- wurtzite-phase AlN(0001) layer between two silver (001) contacts held at the same potential, 8 cation planes thick, fcc Ag strained to fit the film, abrupt single-domain model, at the interface that the polarization points away from: r²SCAN+rVV10 (remark: not checked against measurements; the electrode is strained by up to 7.0%; an electrode reconstructed) distance along the interface normal from the film's last cations to the 1st electrode layer 2.66 Å, buckling of the first electrode layer 0.27 Å, net charge of the nearer electrode half by Bader partitioning, normalised to interface area 2.67 e/nm², average Bader charge per N atom in the film's outermost N layer -2.09 e, maximum N–cation rumpling at the film's termination (positive for N outward) 0.58 Å
- hexagonal wurtzite Al₀.₆₇Sc₀.₃₃N(0001) slab between the Ti-terminated (111) surfaces of two TiN electrodes shorted together, 8 cation planes thick, ordered alloy with zigzag chains of the rarer cation, rock-salt TiN strained to fit the film, abrupt single-domain model, with 1/3 N removed and 1/3 O added for each outermost cation at its top interface, polarized away from the top interface, at the interface that the polarization points toward: r²SCAN+rVV10 (remark: not checked against measurements; the electrode is strained by up to 5.6%) distance along the interface normal from the film's last cations to the 1st electrode layer 2.60 Å, buckling of the first electrode layer 0.21 Å, net charge of the nearer electrode half by Bader partitioning, normalised to interface area 0.00 e/nm², average Bader charge per N atom in the film's outermost N layer -2.23 e, maximum N–cation rumpling at the film's termination (positive for N outward) -0.53 Å